DFT results

| formula | system | functional | d_min(B–S), q = +1 [angstrom] | d_min(B–S), q = 0 [angstrom] | d_min(B–S), q = -1 [angstrom] |
|---|---|---|---|---|---|
| 3R-MoS2 | B in an interstitial position | HSE06 hybrid DFT | 1.86 | 1.68 | 1.71 |